Simulation summary

When a neutral Hg vacancy in MgHgSe2 (Cm) (under +2% of biaxial strain in the (10-10) plane ({211} on the underlying cubic axes), 36-atom cell, from the pure elements) is calculated with LDA, the defect formation energy is 2.49 eV.
When S substituting for N (next to 3 Sc and 3 Y) in YScAlN3 (P3m1) (1 in 12) is calculated with PBE, the lattice constant a is 3.241 Å, the lattice constant c is 7.921 Å, the mean distance from the doped site to its 6 nearest neighbours is 2.475 Å and the change in volume per atom is 3.918 %.
When a sheet of SbGaSe2Te (R3m) (3 layers) is calculated with PBE+D4, the density of states at the Fermi level is 0.136 states/eV per atom.
We ran TPSS on an aluminum substitutional on tin in SnSi3 (P-4m2, #115) (site fraction 1/8) and found that its calculated widest gap near the Fermi level is 0.240 eV and its calculated gap between filled and empty levels is 0.000 eV.
We ran PET-MAD-S 1.6 (machine-learned potential) on TaNbTe8 (P422, #89) and found that its volume is 30.4 Å³ per atom.
We ran LDA on a neutral Sb vacancy (site 2 of 2) in GeSb2Se4 (R3m) (28-atom cell, from the pure elements) (remark: doubtful: it includes the strain energy of another functional's geometry) and found that its defect formation energy is 1.35 eV.
When the Ni(110) surface (9.8 Å thick layer) is calculated with PBEsol, the surface energy is 2.72 J/m². Experimentally, Ni (Fm-3m) has a mean surface energy of 2.28 J/m² (solid-vapor surface).
We ran PBEsol on the HfSnSe4(001) surface (I41/a, #88) (10.3 Å thick layer) and found that its surface energy is 0.49 J/m².
We ran PBEsol on the (100) surface of ScNi2Si2 (I4/mmm) (7.6 Å film) and found that its work function is 4.50 eV.
When the Pb2SnS2Se(11-20) surface (P3m1, #156) (6.4 Å thick layer) is calculated with PBE, the electron affinity is 3.84 eV.
We ran PBE on a sulfur substitutional on nitrogen in WN (P63mc, #186) (site fraction 1/18) and found that its lattice constant a is 2.970 Å, its lattice constant c is 6.377 Å, its mean distance from the doped site to its 4 nearest neighbours is 2.477 Å and its change in volume per atom is 2.682 %.
We ran PBE+D3 on MgCdSn2O6 (R3) (remark: doubtful: it includes the strain energy of another functional's geometry) and found that its energy of formation is -1.80 eV per atom.